First-principles data

Formula  Space group  Case  Functional  Result
BLaO5Si  #152  -  HSE06  κ_L along the highest-κ_L direction (HSE06, 300 K) 5.93 W/m-K
calcite-type AlBO3  R-3c  -  HSE06  κ_L along the highest-κ_L direction (HSE06, 300 K) 42.97 W/m-K
monoclinic O4SiSr2  -  -  HSE06  κ_L along the highest-κ_L direction (HSE06, 300 K) 2.04 W/m-K
N3TaZn2  #36  -  HSE06  κ_L along the highest-κ_L direction (HSE06, 300 K) 24.06 W/m-K
CaGeO5Zr  #2  -  HSE06  κ_L along the highest-κ_L direction (HSE06, 300 K) 2.55 W/m-K
CaScAlSiO6  P21/c  -  HSE06  κ_L along the highest-κ_L direction (HSE06, 300 K) 6.41 W/m-K
Al2O7Si2  #15  -  HSE06  κ_L along the highest-κ_L direction (HSE06, 300 K) 23.59 W/m-K
Ba2O5Sc2  #46  temperature: 300  HSE06  κ_L along the highest-κ_L direction (HSE06, 300 K) 3.37 W/m-K; average isotopically pure lattice thermal conductivity at 300 K (BTE, HSE06) 2.85 W/m-K; four-phonon scattering rate normalized to the total rate for heat-carrying phonons at 300 K (BTE at the HSE06 level) 12.1 %; Λ_50 at 300 K (phonon BTE, HSE06) 41.2 nm; aa component of the lattice thermal conductivity tensor at 300 K (phonon Boltzmann equation, DFT-HSE06) 2.40 W/m-K; HSE06-BTE κ_l ∥ b at 300 K 2.77 W/m-K
CaO8V2Zr  #119  -  HSE06  κ_L along the highest-κ_L direction (HSE06, 300 K) 6.45 W/m-K
AlLuO3 perovskite  -  -  HSE06  κ_L along the highest-κ_L direction (HSE06, 300 K) 11.06 W/m-K
BaLu2O4  Cmcm  -  HSE06  κ_L along the highest-κ_L direction (HSE06, 300 K) 9.27 W/m-K
HgMg2Te3  #9  -  HSE06  κ_L along the highest-κ_L direction (HSE06, 300 K) 1.91 W/m-K
MgSc2Te4  Fd-3m  -  HSE06  κ_L along the highest-κ_L direction (HSE06, 300 K) 4.07 W/m-K
ordered Ga0.2Al0.8Sb  #44  -  HSE06  κ_L along the highest-κ_L direction (HSE06, 300 K) 44.99 W/m-K
clinobarylite (BaBe2O7Si2)  -  -  HSE06  κ_L along the highest-κ_L direction (HSE06, 300 K) 5.23 W/m-K